First-principles data

grain-boundary Zn in bcc Mo, S3 (111)[1-10] symmetric tilt boundary, one solute atom per 0.69 nm² by DFT (PBEsol) (remark: only its sign in r2SCAN was checked against measurements) -> change in ideal work of separation per segregant atom, Rice-Wang thermodynamic model, segregant remaining at its as-fractured site (negative if embrittling) -0.77 eV
amorphous indium gallium zinc oxide with an atomic ratio of In:Ga:Zn = 4:2:3, Zn atom (neighbours O at 1.92, 2.01, 2.05, 2.12 and 2.32 Å; nearest metal Zn at 3.03 Å; 2.64 Å from the defect) at interstitial H (charge +1; as a hydroxyl; nearest metals Zn at 2.3 Å, Zn at 2.6 Å, Zn at 2.7 Å, In at 2.8 Å and In at 2.8 Å) by DFT (r2SCAN) (remark: such values missed their lab check; a learned potential made the glass) -> electric quadrupole interaction constant C_Q(⁶⁷Zn) 40.7 MHz, quadrupolar asymmetry parameter ηQ 0.47
pre-reactive complex of the abstraction MoOCl3 + CH3 → MoOCl2 + CH3Cl in the gas phase, triplet by PW6B95-D3(BJ)//ωB97X-D3(BJ) (remark: not checked against measurements) -> ΔH_298 with respect to the isolated reactants -40.0 kJ mol⁻¹
oxygen-vacancy–hydrogen complex near the interface of an amorphous Al2O3 film on amorphous InGaZn4O7, 0.7 Å into the amorphous Al2O3 from interface 1 by HISS (remark: one site in one model; includes a wider rearrangement of the stack; not checked against measurements) -> binding energy Eb referenced to an isolated H atom, positive for a bound state, with the defect charge unchanged at +1 3.81 eV
reaction SiCl2N(CH3)2* → SiClN(CH3)2* + Cl* on Si-terminated ZrSi2(021) (axes c < a < b) by harmonic transition-state theory on RPBE//rev-vdW-DF2 (remark: the barrier may be too low, as DFT didn't follow the whole path) -> log10 of the forward rate constant in s⁻¹ at 200 °C 4.5, log10 of the forward rate constant in s⁻¹ at 300 °C 5.7, log10 of the forward rate constant in s⁻¹ at 400 °C 6.6, 300 °C reverse rate constant per site at unit coverages, log10(k/s⁻¹) 3.4
bare (110) face of tungsten, reaction Mo(CO)6 → Mo(CO)5* + CO* at a full inhibitor layer of 1,2,4-triazole (bound by triazole → C2H3N3*; 2.7 per nm²), less one molecule per cell,, 1.48 nm² cell, gas at 10 Pa by transition-state theory on r²SCAN+rVV10 (remark: not checked against measurements; an unconfirmed saddle; the product can fall back, so it assumes a further step that takes 1 s; with estimated vibrations) -> log10 of the net rate per site in s⁻¹ at 150 °C, ignoring competing reactions -6.8, log10 of the net rate per site in s⁻¹ at 250 °C, ignoring competing reactions -5.5, log10 of the net rate per site in s⁻¹ at 350 °C, ignoring competing reactions -4.6
an extra Cs atom in hydrogenated amorphous silicon nitride (SiN:H) with 20% H, charge +1, mean over cells by DFT (r2SCAN) (remark: the glass is a bond-switching model; the guest binds to a flaw of the glass in some cells) -> Bader charge of Cs in the initial-state minimum before the hop 0.85 e, net magnetic moment (spin) before the hop 0 μB, NN distance of Cs (initial state, IS, of the migration path) 2.66 angstrom, deformation energy of the glass, initial site of the hop 0.55 eV
Mo(N(CH3)2)3 adsorbed on Mo/N-terminated β-Mo2N(001) by RPBE//rev-vdW-DF2 (remark: the same calculation in rev-vdW-DF2 missed its lab check) -> reaction energy to form it from solid molybdenum and gaseous CH4, NH3 and H2 6.54 eV